HfZr$_{4}$N [P-1, triclinic]
functional: HSE03
density of states N(E) averaged over approximately E$_{F}$ ± 0.4 eV: 0.622 states/eV per atom

Ta2W3S10 [P1], Se substituting for S (site 10 of 10), 1 in 20
functional: EV93
density of states N(E) averaged over approximately E$_{F}$ ± 0.4 eV: 0.316 states/eV per atom

PtPb$_{2}$ [I4/mcm, tetragonal], (100) slab, 10.5 Å film
functional: HISS+SOC
remark: doubtful: it includes the strain energy of another functional's geometry
surface energy per unit area: 0.28 J/m2

hexagonal delafossite YCuO$_{2}$, (11-20) slab, 7.0 Å film
functional: HISS
theoretical minimum vertical band gap: 3.953 eV